Task: estimate the SevenNet-l3i5 (machine-learned potential) result for TiVGe4 (F222, no. 22) (under biaxial strain of +1.6% in the (001) plane).
Answer: strain energy 4.718 meV/atom and mean biaxial stress (tension positive) 2.917 GPa